Simulation summary

Calculations on orthorhombic ZrMoO₄ in #65 with GGA-PBEsol yield a net magnetic moment μ of 0.33 Bohr magnetons per atom. With SevenNet-l3i5 (machine-learned potential), we obtain for the (001) surface of ScRu4Sn6 in I-42m (9.8 Å film) an E_surf of 1.00 J/m^2. Calculations on YAuO2 in R-3m with MACE-MPA-0 (machine-learned potential) yield a B0 of 118 GPa. Calculations on Br substituting for Te (site 2 of 7) in Ge2Sb4SeTe7 in Pm (1 in 14) with r2SCAN+rVV10 yield a cell parameter a of 7.275 angstrom, a cell length b of 4.208 angstrom, a lattice constant c of 14.25 angstrom, an average distance from the dopant site to its 3 nearest neighbors of 3.049 angstrom and a volumetric strain based on volume per atom of 0.314 %. Calculations on the (010) surface plane of monoclinic Ti₃Se₄ in #12 (5.2 Å thin film) with optB88-vdW yield a DOS within ~0.2 eV of EF of 0.668 states/eV per atom. Experiment gives bulk Al (Fm-3m) a band gap of 0 eV (a metal, no gap). Calculations on the (001) surface plane of cubic Al in #213 (5.2 Å thin film) with HSE yield a calculated band gap of 0.00 eV. Calculations on fcc PuH₂ with HISS (remark: not the ground state) yield a DOS within ~0.4 eV of EF of 0.579 states/eV per atom, a spin polarisation in the vicinity of the Fermi level of 89.12 % and a maximum local spin moment of 4.615 Bohr magnetons. Calculations on the (10-10) surface of Mg3Y3PtSi2 in P-62m (18.6 Å film) with SCAN+rVV10 yield a DOS within ~0.2 eV of EF of 0.407 states/eV per atom. Calculations on the (101̄0) surface plane of trigonal Ba₆NiCu in #163 (13.2 Å thin film) with SG4 yield a work function of 2.28 eV. Calculations on a neutral vacancy on the tantalum sublattice (VTa) (next to 6 Se) in trigonal TaWSe₂Te₂ in #156 (calculated in a cell of 36 atoms) with r2SCAN+rVV10 (remark: doubtful: the result may have an error that comes from the set-up or the analysis) yield a mean outward NN displacement Δr around the defect of 0.703 angstrom. With PBE0, we obtain for orthorhombic Ca₂SnTe₃ in #71 a calculated band gap of 2.22 eV. With PET-OMat-S (machine-learned potential), we obtain for the (110) surface plane of tetragonal Co₄Pt in #87 (8.0 Å thin film) an E_surf of 2.52 J/m^2.